First-principles data

[r2SCAN+rVV10] CsYBe2Cl8 (cesium yttrium beryllium chloride) (space group R-3, #148): d_NN(Be–Cl) = 1.93 Å, d_NN(Y–Cl) = 2.65 Å, d_NN(Cs–Cl) = 3.59 Å
[DFT-r2SCAN] Ba3CdNb2O9 (space group P-3m1): O 2p electron count per atom (filled states) = 5.1, VBM-referenced center of mass of the occupied O 2p partial DOS = -1.79 eV
[r2SCAN shifted to the HSE06 gap] I1 Li10 N3 (space group P-6m2, #187): calculated blueshift of the absorption onset from the bandgap = 0.50 eV, optical absorption edge at 10 μm⁻¹ (direct transitions only) = 3.25 eV, direct absorption coefficient at 589 nm = 0.00 per μm, ideal solar cell efficiency for a 0.5 μm thick absorber with direct absorption only = 4.3 %
[DFT-r2SCAN] Sc-Pd-Cu compound Sc4PdCu3 (space group P4/mmm, #123): E_f = -0.43 eV per atom